DFT results

At the r²SCAN level, Sr2ScNbO6 [P21/c] shows an effective mass of electrons along the ab-plane normal of 0.88 m_e, a b-axis electron effective mass of 0.95 m_e and an electron mass parallel to the a-axis of 1.0 m_e. At the r²SCAN level, Cd(NO3)(OH) [P21/c] shows a m_n* at 4° to the bc-plane normal of 0.81 m_e, an electron effective mass at 4° from the c axis of 3.1 m_e and a b-axis electron effective mass of 3.5 m_e. At the r²SCAN+U level, CsAcW2O7 [P4/mmm, #123] shows a m_e* in the ab plane of 1.5 m_e and a conduction-band effective mass along c of 10 m_e. At the r²SCAN level, Li4YTaO6 [C2] shows an electron mass 6° off the [101] direction of 1.2 m_e, a b-axis electron effective mass of 1.3 m_e and an electron mass 9° off the [10−1] direction of 2.1 m_e. At the r²SCAN level, thallous hexafluorophosphate (TlPF6) [R-3, #148] shows a m_e* in the ab plane of 0.72 m_e and a conduction-band effective mass along c of 0.84 m_e. At the r²SCAN+rVV10 level, Cs3ScU2Te6 [C2/m] shows an effective electron mass at 2° to the a direction of 0.37 m_e, a b-axis electron effective mass of 0.39 m_e and an effective mass of electrons at an angle of 2° to the normal of the ab plane of 0.72 m_e. According to r²SCAN+rVV10, Rb2CdAsH [P2_1/m, #11] has a b-axis electron effective mass of 0.22 m_e, an effective mass of electrons normal to the (100) plane of 0.49 m_e and a conduction-band effective mass along c of 0.58 m_e. According to r²SCAN+rVV10, Mg2GeTe4 [Pnma, #62] has a conduction-band effective mass along c of 0.33 m_e, a b-axis electron effective mass of 0.34 m_e and an electron mass parallel to the a-axis of 0.44 m_e.